First-principles data

* La2RhPt7Ge [Amm2]: r2SCAN colour CIELAB (L*) 81, colour CIELAB (a*) 1, colour CIELAB (b*) 5, colour CIELAB (C*) 6
* Sr2AgGa2 [Amm2]: r2SCAN colour CIELAB (L*) 74, colour CIELAB (a*) 10, colour CIELAB (b*) 3, colour CIELAB (C*) 10
* ZrTiMo [Imma]: r2SCAN colour CIELAB (L*) 83, colour CIELAB (a*) -3, colour CIELAB (b*) 1, colour CIELAB (C*) 3
* Sc3Ge5 [Fdd2]: r2SCAN colour CIELAB (L*) 79, colour CIELAB (a*) 0.00, colour CIELAB (b*) 1, colour CIELAB (C*) 1
* CoPd2Te6 [P-31m]: r²SCAN+rVV10 colour CIELAB (L*) 83, colour CIELAB (a*) 1, colour CIELAB (b*) 0.00, colour CIELAB (C*) 1
* Pt15AlSn4 [P4/mmm]: r2SCAN colour CIELAB (L*) 83, colour CIELAB (a*) -2, colour CIELAB (b*) 2, colour CIELAB (C*) 3
* DyRh3B2 [P6/mmm]: r2SCAN colour CIELAB (L*) 78, colour CIELAB (a*) 2, colour CIELAB (b*) 7, colour CIELAB (C*) 7
* Ni4AuGa3 [P4/mmm]: r2SCAN colour CIELAB (L*) 76, colour CIELAB (a*) -1, colour CIELAB (b*) 6, colour CIELAB (C*) 6
* Ti2VSi6 [C222]: r2SCAN colour CIELAB (L*) 74, colour CIELAB (a*) 0.00, colour CIELAB (b*) 3, colour CIELAB (C*) 3
* SrCu2Si2 [I4/mmm]: r2SCAN colour CIELAB (L*) 68, colour CIELAB (a*) 2, colour CIELAB (b*) 0.00, colour CIELAB (C*) 2
* ordered Sr0.5Ca0.5Zn [P4/mmm]: r2SCAN colour CIELAB (L*) 82, colour CIELAB (a*) -3, colour CIELAB (b*) -1, colour CIELAB (C*) 3
* Sr3Rh2Sb4 [C2/m]: r²SCAN+rVV10 colour CIELAB (L*) 73, colour CIELAB (a*) 0.00, colour CIELAB (b*) 6, colour CIELAB (C*) 6